Computed values

PET-MAD-S 1.6 (machine-learned potential) predicts that tetragonal ordered Hf0.5Zr0.5O2 (P-4m2, #115) has a cell volume per atom of 11 Å³ per atom.
DFT-r2SCAN predicts that orthorhombic Ag2SnS2Te (Imm2, #44) has a cell volume per atom of 27 Å³ per atom.
optB88-vdW gives trigonal Sn2PtS3Te3 (P3m1, #156) a cell volume per atom of 27 Å³ per atom.
SevenNet-l3i5 (machine-learned potential) gives orthorhombic NaLi2F3 (Immm, #71) a cell volume per atom of 10 Å³ per atom.